First-principles data

hexagonal AuSrAs (P6̄m2, No. 187), (112̄0) facet, film thickness 8.8 Å by PBEsol => electron work function 3.42 eV
orthorhombic CoCa₂C₂N₂ (Ibam, No. 72), Co-site Al, 1 of 4 replaced by r2SCAN => near-Fermi-level density of states (DOS, window half-width ≈ 0.4 eV) 0.256 states/eV per atom
Ca3Mg2Al7 (C2/m), Ga substituting for Al (6-fold site), 1 in 21 by LDA => near-Fermi-level density of states (DOS, window half-width ≈ 0.4 eV) 0.414 states/eV per atom
hexagonal Ni₂Mo (P6/mmm, No. 191), (101̄0) facet, film thickness 10.5 Å by HSE06 (remark: doubtful: it includes the strain energy of another functional's geometry) => specific surface energy 2.71 J/m2
cubic ReRb₂Br₆ (Fm3̄m, No. 225), neutral vacant Br site, 36-atom host supercell by HSE06+SOC (remark: not the ground state; doubtful) => calculated widest DOS gap near the Fermi level EF 1.394 eV, calculated energy gap between occupied and unoccupied states 1.394 eV, total spin magnetic moment of the cell 0.942 μ_B, highest spin magnetic moment among all atomic sites 3.216 μ_B, max. abs. orbital moment on a single atom 0.149 μ_B
trigonal ordered Hf₀.₈Zr₀.₂S₂ (P3̄m1, No. 164), Hf-site vanadium (site 1 of 2), 1 of 12 replaced by vdW-DF-C09 => total spin magnetic moment of the cell 1 μ_B, highest spin magnetic moment among all atomic sites 1.097 μ_B
Na2AcBiSe4 (P2/m), neutral Na vacancy (site 2 of 2), 32-atom cell by HSE06 => calculated widest DOS gap near the Fermi level EF 1.937 eV, calculated energy gap between occupied and unoccupied states 0.000 eV
orthorhombic HgP₂ (Pna2₁, No. 33), (100) facet, film thickness 4.9 Å by HSE06 => VBM depth below vacuum 5.15 eV
trigonal TlPd₂Se₃ (P3̄m1, No. 164), Tl-site Pb, 1 of 6 replaced by r2SCAN (remark: doubtful: two programs disagree under PBEsol) => cell length c 5.876 Å, relative variation of the volume per atom -1.097 %
Sn3CuO4, P substituting for O (next to 4 Sn) in a sheet, 1 in 16 by r2SCAN+rVV10 (remark: doubtful: it includes the strain energy of another functional's geometry) => substitutional energy 5.47 eV
orthorhombic Pb₂ZnPt₃ (Cmcm, No. 63) by r2SCAN => θD from the mean sound velocity 180.6 K
hexagonal GaFeMo (P6̄2m, No. 189), Mo-site vanadium, 1 of 9 replaced by r2SCAN (remark: doubtful: the average over energy may be far from the value at the Fermi level itself, and can even change the other way) => near-Fermi-level density of states (DOS, window half-width ≈ 0.4 eV) 0.509 states/eV per atom
trirutile V₂WO₆, vanadium-site Sn, 1 of 8 replaced by HSE06 => near-Fermi-level density of states (DOS, window half-width ≈ 0.4 eV) 0.121 states/eV per atom, spin polarisation in the vicinity of the Fermi level 67.32 %, total spin magnetic moment of the cell 15 μ_B, highest spin magnetic moment among all atomic sites 1.723 μ_B
monoclinic InFe₄Hf₃ (C2/m, No. 12) by HSE06 => calculated bandgap energy 0.00 eV
rhombohedral SnTiCo₂O₆ (R3, No. 146) by MACE-MPA-0 (machine-learned potential) => bulk modulus B0 164 GPa
BaAgBi (P-6m2), (11-20) surface, 7.3 Å film by PBEsol => specific surface energy 0.67 J/m2
stannite-type copper cobalt germanium sulfide, Ge-site Ga, 1 of 4 replaced by PBEsol (remark: not the ground state) => substitutional energy -0.84 eV
monoclinic Mo₅VTa₆C₂N₆ (Cm, No. 8), distant dopant pair by rMS-RPBEl (remark: doubtful: it includes the strain energy of another functional's geometry) => pair interaction energy E_int (negative values indicate attraction) 0.077 eV
LaPt2Ag3 (P6/mmm), Sr substituting for La, 1 in 6 by PBEsol => substitutional energy 0.79 eV
orthorhombic AlCu₄Ca₂Ge₃ (C222, No. 21), Cu-site Fe (site 2 of 3), 1 of 12 replaced by HSE12s => near-Fermi-level density of states (DOS, window half-width ≈ 0.4 eV) 0.327 states/eV per atom, spin polarisation in the vicinity of the Fermi level -0.29 %, highest spin magnetic moment among all atomic sites 3.571 μ_B
rhombohedral Ge₂BiGaTe₅ (R3m, No. 160), neutral vacant Ge site (site 2 of 2), 36-atom supercell, referenced to the pure elements by rVV10 (remark: doubtful) => defect formation enthalpy ΔHf 0.90 eV
PdIn (Pm-3m), Mn substituting for Pd, 1 in 16 by PBEsol => substitutional energy 1.71 eV
monoclinic In₃Hg₂ZnP₃S₃ (Cm, No. 8) by WC => electron effective mass 0.06 mₑ
cubic ordered PdAl₀.₈₇₅Ga₀.₁₂₅ (Fd3̄m, No. 227), distant dopant pair by PBEsol => near-Fermi-level density of states (DOS, window half-width ≈ 0.4 eV) 0.339 states/eV per atom, pair interaction energy E_int (negative values indicate attraction) 0.016 eV
Mn3Zn2Ga2 (C2/m) by LDA => near-Fermi-level density of states (DOS, window half-width ≈ 0.2 eV) 0.643 states/eV per atom, spin polarisation in the vicinity of the Fermi level -38.01 %, highest spin magnetic moment among all atomic sites 3.028 μ_B
orthorhombic Cu₃Ca₂O₅ (Cmmm, No. 65), (100) facet, film thickness 7.7 Å by WC (remark: doubtful) => electron work function 4.61 eV
PdSnSe3 (C2/m), Ga substituting for Pd, 1 in 6 by HSE06 (remark: doubtful: it includes the strain energy of another functional's geometry) => substitutional energy 0.84 eV
rhombohedral LaLi₂KI₆ (R3, No. 146) by PBEsol => C44 5.47 GPa, frequency of the highest optical mode at Γ in the computed cell 219.5 cm^-1, polycrystalline Poisson's ratio ν (Hill average) 0.333, isotropic aggregate VP 2.259 km s⁻¹, transverse acoustic velocity vT in polycrystalline form 1.130 km s⁻¹, θD from the mean sound velocity 113.1 K
Fe2Co3PdPt (Cm) by r2SCAN => net spin moment 1.72 Bohr magnetons per atom
AuGaSe2 (P42/m), (101) surface, 8.8 Å film by HSE06 => calculated lowest direct band-gap energy E_dir 3.036 eV
scheelite lanthanum niobate, La-site Ce, with 10% cerium by HSE06 => total spin magnetic moment of the cell 1 μ_B, highest spin magnetic moment among all atomic sites 0.951 μ_B
Hf2Fe3Sn (P63/mmc), (10-10) surface, 8.8 Å film by HSE06 => near-Fermi-level density of states (DOS, window half-width ≈ 0.2 eV) 0.440 states/eV per atom, spin polarisation in the vicinity of the Fermi level -4.66 %, highest spin magnetic moment among all atomic sites 3.195 μ_B